{"compound": "PtSeO4", "space_group": "Cmcm", "method": "DFT (LDA)", "minimum optical phonon frequency ω_min at the Γ point (imaginary modes negative) [cm⁻¹]": 73.66}
{"compound": "trigonal Ga3B3As4Bi2", "space_group": "P3m1, #156", "method": "SevenNet-l3i5 (machine-learned potential)", "minimum optical phonon frequency ω_min at the Γ point (imaginary modes negative) [cm⁻¹]": 22.65}
{"compound": "Cu2SiSeS2", "space_group": "Cc", "method": "PET-OMAD-S (machine-learned potential)", "minimum optical phonon frequency ω_min at the Γ point (imaginary modes negative) [cm⁻¹]": 55.23}
{"compound": "tetragonal ordered Sn3CdTe0.5Se3.5", "space_group": "I4/mmm, #139", "method": "PET-OMAD-S (machine-learned potential)", "minimum optical phonon frequency ω_min at the Γ point (imaginary modes negative) [cm⁻¹]": 21.95}
{"compound": "orthorhombic PtIrCu2Al2", "space_group": "Fmm2, #42", "method": "PET-OMat-S (machine-learned potential)", "minimum optical phonon frequency ω_min at the Γ point (imaginary modes negative) [cm⁻¹]": -130.0}
{"compound": "trigonal Na2LiTiCl6", "space_group": "P-3m1, #164", "method": "SevenNet-0 (machine-learned potential)", "minimum optical phonon frequency ω_min at the Γ point (imaginary modes negative) [cm⁻¹]": -56.32}
{"compound": "C11H15CuCl2N2O2", "space_group": "P1", "method": "PET-MAD-S 1.6+D3(BJ) (machine-learned potential)", "minimum optical phonon frequency ω_min at the Γ point (imaginary modes negative) [cm⁻¹]": 39.44}
{"compound": "La3Al15Si5O37", "space_group": "Cc", "method": "DFT-PBEsol", "remark": "doubtful: the cell isn't fully relaxed", "minimum optical phonon frequency ω_min at the Γ point (imaginary modes negative) [cm⁻¹]": 63.13}
{"compound": "rhombohedral HfAgF6", "space_group": "R-3, #148", "method": "SevenNet-0 (machine-learned potential)", "minimum optical phonon frequency ω_min at the Γ point (imaginary modes negative) [cm⁻¹]": 55.30}
{"compound": "MnCdAl2", "space_group": "I4/mmm", "method": "DFT (LDA)", "remark": "not the ground state", "minimum optical phonon frequency ω_min at the Γ point (imaginary modes negative) [cm⁻¹]": 107.0}
{"compound": "hexagonal ordered CsZnSb0.5P0.5", "space_group": "P-6m2, #187", "method": "SevenNet-0 (machine-learned potential)", "minimum optical phonon frequency ω_min at the Γ point (imaginary modes negative) [cm⁻¹]": 28.00}
{"compound": "orthorhombic KIn3I4", "space_group": "Cmmm, #65", "method": "DFT-r2SCAN", "minimum optical phonon frequency ω_min at the Γ point (imaginary modes negative) [cm⁻¹]": 15.26}
{"compound": "tetragonal WPd", "space_group": "P4/nmm, #129", "method": "DFT-PBEsol", "minimum optical phonon frequency ω_min at the Γ point (imaginary modes negative) [cm⁻¹]": -56.72}
{"compound": "CrNi3", "space_group": "P63/mmc", "method": "MEAM (force field)", "remark": "not the ground state", "minimum optical phonon frequency ω_min at the Γ point (imaginary modes negative) [cm⁻¹]": 136.5}
{"compound": "orthorhombic SnH3Br", "space_group": "Cmc21, #36", "method": "PBEsol+D3(BJ)", "minimum optical phonon frequency ω_min at the Γ point (imaginary modes negative) [cm⁻¹]": 25.93}
{"compound": "C28H30O2S2", "space_group": "P-1", "method": "rVV10", "minimum optical phonon frequency ω_min at the Γ point (imaginary modes negative) [cm⁻¹]": 38.22}
{"compound": "rhombohedral V4WC4P", "space_group": "R-3m, #166", "method": "DFT-PBEsol", "minimum optical phonon frequency ω_min at the Γ point (imaginary modes negative) [cm⁻¹]": 87.79}
{"compound": "monoclinic ZnSnGeO5", "space_group": "C2/c, #15", "method": "SevenNet-l3i5 (machine-learned potential)", "minimum optical phonon frequency ω_min at the Γ point (imaginary modes negative) [cm⁻¹]": -32.52}
{"compound": "tetragonal AlGeTaO6", "space_group": "P42nm, #102", "method": "SevenNet-0 (machine-learned potential)", "minimum optical phonon frequency ω_min at the Γ point (imaginary modes negative) [cm⁻¹]": 77.13}
{"compound": "tetragonal Ba2IrHgN", "space_group": "P4/mmm, #123", "method": "HISS", "minimum optical phonon frequency ω_min at the Γ point (imaginary modes negative) [cm⁻¹]": 26.73}
{"compound": "orthorhombic ordered Si0.5Ge0.25Sn0.25", "space_group": "Pmm2, #25", "system": "+4.5% biaxial strain parallel to (001), zero out-of-plane strain", "method": "DFT (LDA)", "minimum optical phonon frequency ω_min at the Γ point (imaginary modes negative) [cm⁻¹]": 83.97}
{"compound": "MoRhNi2", "space_group": "P4/mmm", "method": "PET-OMat-S (machine-learned potential)", "minimum optical phonon frequency ω_min at the Γ point (imaginary modes negative) [cm⁻¹]": 122.4}
{"compound": "Sr2CdH6", "space_group": "P-3m1", "method": "DFT-r2SCAN", "minimum optical phonon frequency ω_min at the Γ point (imaginary modes negative) [cm⁻¹]": -313.2}
{"compound": "monoclinic H8Mn3P2O12", "space_group": "P21/c, #14", "method": "DFT-PBEsol", "remark": "not the ground state", "minimum optical phonon frequency ω_min at the Γ point (imaginary modes negative) [cm⁻¹]": 74.03}